Simulation summary

Compound & Space group & Theory & r2SCAN high-frequency relative permittivity & measured \\
\hline
hydrogen sulfide & Pbcm, orthorhombic & r2SCAN meta-GGA & 2.91 & - \\
SrZrTeO6 & P312, trigonal & r2SCAN meta-GGA & 3.40 & - \\
Ca2PN3 & Cmce, orthorhombic & r2SCAN meta-GGA & 4.77 & - \\
Ag2MgSiSe4 & I-4, tetragonal & r2SCAN meta-GGA & 6.18 & - \\
CsAgP2O6 & P21/c & r2SCAN meta-GGA & 2.55 & - \\
perovskite SrBiO3 & - & r2SCAN meta-GGA & 6.97 & - \\
NaCd2InTe4 (sodium cadmium indium telluride) & I-42m, tetragonal & r2SCAN meta-GGA & 6.63 & - \\
Rb2PbS2 (rubidium lead sulfide) & P21/c, monoclinic & r2SCAN meta-GGA & 3.90 & - \\
dolomite-type SrSn(BO3)2 & - & r2SCAN meta-GGA & 3.01 & - \\
ZnBeGe2N4 & Pc, monoclinic & r2SCAN meta-GGA & 5.22 & - \\
Mg6Ge2Si & Immm, orthorhombic & r2SCAN meta-GGA & 12.82 & - \\
cobalt phosphosulfide & Pbca, orthorhombic & r2SCAN meta-GGA & 16.64 & - \\
Lu2Sn2O7 & Fd-3m & r2SCAN meta-GGA & 4.06 & - \\
CuAlTeSe & I212121, orthorhombic & r2SCAN meta-GGA & 7.85 & - \\
CdGaSbS & R3m & r2SCAN meta-GGA & 9.21 & - \\
Ba2SeO5 & I4mm, tetragonal & r2SCAN meta-GGA & 3.18 & - \\
BiInS3 (bismuth indium sulfide) & P21/m, monoclinic & r2SCAN meta-GGA & 8.98 & - \\
ordered Hg0.4Cd0.4Zn0.2Te & I-4m2, tetragonal & r2SCAN meta-GGA & 9.97 & - \\
yttrium aluminum garnet (YAG) & - & r2SCAN meta-GGA & 3.40 & electronic permittivity 3.5 (garnet) \\
InAl2P3 (indium aluminum phosphide) & Cc, monoclinic & r2SCAN meta-GGA & 8.01 & - \\
Ba2InSbS5 & Pnma, orthorhombic & r2SCAN meta-GGA & 5.88 & - \\
ScInS2 (scandium indium sulfide) & P63/mmc, hexagonal & r2SCAN meta-GGA & 9.67 & - \\
Mg2PN3 & Cmc21, orthorhombic & r2SCAN meta-GGA & 3.97 & - \\
Li3PaS4 & P2/c & r2SCAN meta-GGA & 5.79 & - \\
CdAlSbTe & R3m, rhombohedral & r2SCAN meta-GGA & 9.03 & - \\
diphosphorus tetrachloride & P-1, triclinic & r2SCAN meta-GGA & 3.18 & - \\
Ga4GeSb2Se & I-42m & r2SCAN meta-GGA & 14.43 & - \\
magnesium boron nitride & P4/mmm, tetragonal & r2SCAN meta-GGA & 4.64 & - \\
Ca4CdO5 & C2/m & r2SCAN meta-GGA & 3.81 & - \\
ilmenite-type zinc metagermanate & R-3, rhombohedral & r2SCAN meta-GGA & 4.01 & - \\
Ra3Si4P6 & P21/m & r2SCAN meta-GGA & 8.40 & - \\
MgGa2HfN4 (magnesium gallium hafnium nitride) & I-42m, tetragonal & r2SCAN meta-GGA & 5.58 & - \\